First-principles data

At the HSE level, a B–N defect pair (B_Ga–N_i) in gallium nitride (GaN) (charge +1, spin 1, about Cs symmetry, nucleus: Ga with 4 N at 1.90 to 1.96 Å, 2.74 Å from the atom with the most spin, mean of 2 alike) shows a C_Q(⁶⁹Ga) of 44.4 MHz, an asymmetry parameter of the electric-field-gradient (EFG) tensor of 0.15, a Voronoi spin population of the atom of 0.032 electrons, a spin-up minus spin-down s occupation in the atom's PAW sphere of 0.006 electrons, an integrated p spin density inside the atomic PAW sphere of 0.024 electrons and an atomic d spin population ρ_d (PAW sphere) of 0.012 electrons.

At the r²SCAN+rVV10 level, Br-covered Cu(111) at a coverage of 6.1 Br atoms/nm², starting from the clean surface (cell area 0.66 nm²) (remark: this method missed its lab check on level shifts) shows a work function Φ of 5.12 eV and a Δφ vs. the unmodified surface of 0.17 eV.

At the LAK on r²SCAN geometries level, an O atom (neighbours Ga at 1.90 Å (which has 4 O), Ga at 1.92 Å (4 O), Zn at 2.02 Å (4 O), Zn at 2.23 Å (5 O); 2.69 Å from the defect) at an O vacancy holding one H (charge +1; as H on metal; the missing O was bonded to 2 Ga and 1 Zn; nearest metals Ga at 1.8 Å, Zn at 2.2 Å, Ga at 2.8 Å, Ga at 3.1 Å and Ga at 3.3 Å) in amorphous Ga-Zn oxide (Ga:Zn = 2:1) (remark: such values missed their lab check; a learned potential made the glass) shows a ¹⁷O C_Q of 2.36 MHz and an EFG tensor asymmetry of 0.50.

According to r²SCAN molecular dynamics, one impact of a neutral 6.8 eV Xe atom on bare Pt(111) (incident at 30° from the normal, on a line that passes 0.97 Å from Pt at the top and 1.60 Å from Pt at the top, slab at 0 K, depths below the host's highest atom, negative above it) (remark: one trajectory, not a mean) has an instantaneous separation r between the projectile and its nearest neighbour at 1.3 fs of 4.45 Å, an instantaneous separation r between the projectile and its nearest neighbour at 24 fs of 3.77 Å, an instantaneous separation r between the projectile and its nearest neighbour at 44.4 fs of 3.14 Å, an instantaneous separation r between the projectile and its nearest neighbour at 65.1 fs of 2.54 Å, an instantaneous separation r between the projectile and its nearest neighbour at 88.9 fs of 2.09 Å and an instantaneous separation r between the projectile and its nearest neighbour at 94 fs of 2.10 Å.

At the RPBE//rev-vdW-DF2 level, Ta((CH3)3CN)(N(CH3)2)(NH2) adsorbed on N-terminated ε-TaN(10-11) (remark: the same calculation in rev-vdW-DF2 missed its lab check) shows a formation energy (reference phases: Ta(s), CH4(g), NH3(g), H2(g)) of 3.24 eV.

At the HSE06 (relaxed in HSE06) level, an O vacancy holding one H in amorphous In-Ga oxide (In:Ga = 3:1) (averaged over sites) (remark: a learned potential made the glass; not checked against measurements; leaves out levels buried in the valence band, so may be too shallow; some of its traps are shallow in r2SCAN, and may ionise in a larger cell) shows an occupied Kohn-Sham defect level with respect to the conduction band edge, charge -1 of -0.68 eV.

At the optB88-vdW//rev-vdW-DF2 level, the reaction Nb(CH3NCH2)(N(CH3)2)* → Nb(N(CH3)2)* + CH3NCH2* on Si-terminated NbSi2(10-12) (remark: this method puts whole depositions too far uphill) shows a ΔE of reaction with adsorbates at infinite separation of 0.15 eV.

At the r²SCAN level, glide on (110) with slip vector 1/2[1-10] in indium antimonide (InSb) (F-43m) shows a Burgers vector magnitude of the slip of 4.635 Å.

At the r²SCAN+rVV10 level, the reaction O-H* + SiCl4 → O-SiCl3* + HCl (first ligand exchange) on OH-covered a-SiO2 with 4.1 OH nm⁻² (surface supercell of 1.45 nm²) (remark: one patch of a glass that a learned potential made) shows a new Si-O bond length in the product of 1.63 Å and a new H-O bond length in the product of 0.97 Å.

At the HSE06 ΔSCF on r²SCAN+rVV10 geometries level, a surface Si atom (bonded to 3 Si, and to Si of the adsorbate; 1.5 Å below the adsorbate-free surface's top heavy atom) beside reacted Si2H6 (split into SiH3 (on Si) and H4OSi (with OH from the slab, with no bond to the surface)) on silicon (100) surface (2×1) whose dimers each carry one hydrogen atom and one OH group, with all the groups on the same side of the row (coverage = 0.85/nm2) (remark: its lab check passed, but had no case like this; other products may be lower) shows a Si 2p3/2 binding energy (referenced to the vacuum level of the adsorbate-free surface, calibrated to one measured line) of 103.82 eV and a ΔE_B(Si 2p3/2) relative to the substrate line of 0.14 eV.

At the r²SCAN level, As on Ge's site next to a vacancy of O in rutile GeO2 (P42/mnm) (charge +1) shows a net Bader charge of one oxygen atom located 2.1 Å from the centre of the defect of -1.24 e, a 2-atom average of the O net atomic charge (Bader) at 2.2 Å from the defect center of -1.25 e, a net Bader charge of one oxygen atom located 2.3 Å from the centre of the defect of -1.25 e, a net Bader charge of one germanium atom located 2.4 Å from the centre of the defect of 2.47 e, a net Bader charge of one germanium atom located 2.7 Å from the centre of the defect of 2.49 e and a mean Bader charge on the 2 O atoms in the lower-valued of 2 groups at 2.8 Å from the defect centre of -1.28 e.

According to LC-ωPBE-D3(BJ)/SMD//B3LYP-D4 with no outer waters, the aqueous conversion of [Cu(NH3)2(H2O)4]²⁺ (octahedral, doublet) to [Cu(NH3)2(H2O)3]²⁺ (square pyramidal, doublet) (any H2O consumed or released counted as liquid water) (remark: not checked against measurements) has a standard Gibbs energy change (ΔG°, 25 °C) of 0.5 kJ mol⁻¹.